ZnLa3O (Pm-3m) was studied in SCAN (remark: doubtful), where its density of states N(E) averaged over approximately EF ± 0.2 eV equals 0.590 states/eV per atom. SrPdP (I4₁md, tetragonal) (-1.5% strain applied along the [100] axis) was studied in SG4, where its calculated E_gap equals 0.00 eV.